Computed values

Within r²SCAN, the (201) surface of TiTa3Si2 (Cmmm) is found to have a work function of 4.08 eV.
Within r²SCAN, Sc2Co3Si5 (20-1) (C2/c, monoclinic) is found to have a work function of 4.35 eV.
Within r²SCAN+D4, the (101) surface of TaSe3 (P21/m) is found to have a work function of 4.91 eV.
Within r²SCAN, the (010) surface of Tl2Rh5O10 (P21/m) is found to have a work function of 4.38 eV.
Within r²SCAN, Hf4InGaN2 (101) (Pmmn, orthorhombic) is found to have a work function of 3.69 eV.
Within r²SCAN, BaIr2P2 (110) (C2/c, monoclinic) is found to have a work function of 2.41 eV.
Within r²SCAN+rVV10, ThNiBN (001) (P4/nmm, tetragonal) is found to have a work function of 2.48 eV.
LiSn2Te3 (01-12) (P-3m1, trigonal) was studied in r²SCAN+rVV10, where its work function equals 4.74 eV.
Mg3InN (310) (Pm-3m, cubic) was studied in r²SCAN, where its work function equals 3.58 eV.
Within r²SCAN, Ta8W7Au6 (001) (C2/m, monoclinic) is found to have a work function of 4.51 eV.
Within r²SCAN, Ni5Be6 (112) (Immm, orthorhombic) (no spin) is found to have a work function of 4.57 eV.
Within r²SCAN, GdAl (100) (Pbcm, orthorhombic) is found to have a work function of 3.18 eV.
CrCoB (111) (Pnma, orthorhombic) was studied in r²SCAN, where its work function equals 4.69 eV.
Within r²SCAN, LaNiGa (20-1) (P21/c, monoclinic) (no spin) is found to have a work function of 2.93 eV.
Within r²SCAN, YTaN2 (102) (Pnma, orthorhombic) is found to have a work function of 2.50 eV.
Within r²SCAN, the (20-21) surface of Pt8GeB3 (P-3m1) is found to have a work function of 5.29 eV.